Simulation summary

- orthorhombic SrSeO3(100) (Pnma, No. 62), d_slab = 12.5 Å: HSE06 IP 6.45 eV
- rhombohedral AlPd2Sr (R-3m, No. 166): r2SCAN a-axis lattice constant 4.359 Å, cell length c 16.13 Å, density ρ 6.147 g/cm3, average distance from each atom to its closest neighbor 2.732 Å, closest atom–atom distance 2.571 Å
- trigonal Hg2CdTe3 (P3m1, No. 156), neutral V_Cd (site 1 of 2), simulation box of 36 atoms: r2SCAN mean outward displacement of first-shell atoms from the defect site -0.235 Å, maximum host-atom displacement Δr_max 0.320 Å
- tetragonal VTiO4 (I4_1md, No. 109): GAM total magnetic moment per atom 0.17 μB per atom
- Ir2Pd2Co3NiSi4 (Fmm2): PBEsol+SOC (remark: doubtful: it includes the strain energy of another functional's geometry) IrPdNi2Si2–IrPdCo2Si2 mixing energy (P4mm endmembers as reference) -1.618 meV/atom
- tetragonal Y3Te2Se(110) (I4/mmm, No. 139), d_slab = 8.9 Å: r2SCAN average distance from each atom to its closest neighbor 2.861 Å, slab thickness between the outermost nuclei 6.579 Å, closest atom–atom distance 2.699 Å
- Ni2GeO4 (Fd-3m), Nb substituting for Ge, 1 in 4: DSH (remark: doubtful: the moment doesn't fit the electron count, so bands are partly filled on this k-mesh) calculated maximum bandgap in the neighbourhood of the Fermi energy 4.122 eV, calculated energy of the lowest unoccupied state relative to the highest occupied state 0.000 eV, net spin magnetisation per cell 15.25 μB, largest local spin magnetic moment μ_spin 1.830 μB
- NiFe (R3m): PBEsol+DMFT largest paramagnetic-state d-shell local moment at long times 2.082 μB, largest instantaneous d-shell magnetic moment 2.515 μB
- orthorhombic K2CsBr3(010) (Immm, No. 71), d_slab = 3.4 Å: HSE06 CBM depth below vacuum 1.26 eV
- orthorhombic Al2InAs3 (Cmc2_1, No. 36), neutral V_As (next to 3 Al and 1 In), simulation box of 36 atoms: PBEsol calculated maximum bandgap in the neighbourhood of the Fermi energy 0.536 eV, calculated energy of the lowest unoccupied state relative to the highest occupied state 0.000 eV
- monoclinic AlAg (P2_1/m, No. 11), neutral O_i, simulation box of 32 atoms: r2SCAN maximum host-atom displacement Δr_max 0.427 Å
- monoclinic Au2CuTe4 (C2/m, No. 12), Se_Te (7-fold site), on 1 of 16 sublattice sites: HISS density of electronic states g(E) within roughly 0.4 eV on either side of the Fermi level 0.387 states/eV per atom
- hexagonal Mn3Ge (P63/mmc), Co substituting for Ge, 1 in 6: PBEsol density of electronic states g(E) within roughly 0.4 eV on either side of the Fermi level 1.211 states/eV per atom, spin polarisation near the Fermi level 14.92 %, largest local spin magnetic moment μ_spin 1.624 μB
- monoclinic Ga3Y2LaN6 (C2, No. 5): HSE06 atomic volume 14.1 Å3/atom
- orthorhombic CoTeBr (Pmmn, No. 59), nanosheet, 2 ML: LDA WF 5.88 eV
- orthorhombic AuCu3Ni10Ir2 (Pmmm, No. 47): r2SCAN (remark: doubtful) spin polarisation near the Fermi level -48.91 %, largest local spin magnetic moment μ_spin 0.718 μB